At the HSE06 hybrid DFT level, ZnMnF4 (C2/c, No. 15) shows a computed E_gap of 4.6 eV.
According to HSE06 hybrid DFT, LaN (Pmmn, No. 59) has a computed E_gap of 0.9 eV.
At the r2SCAN meta-GGA level, LaTi2Zn9 (R-3m) shows a computed E_gap of 0.0 eV.
At the HSE06 hybrid DFT level, C13H16O4S2 (P21) shows a computed E_gap of 5.4 eV.